{"formula": "Li2PbPH", "sg": "#63", "xc": "DFT-r2SCAN", "mean density of states in a window of roughly ±0.2 eV centred on E_F [states/eV per atom]": 0.073}
{"formula": "PtPdSi4 (platinum palladium silicide)", "sg": "#166", "xc": "DFT-HSE06", "mean density of states in a window of roughly ±0.2 eV centred on E_F [states/eV per atom]": 0.248}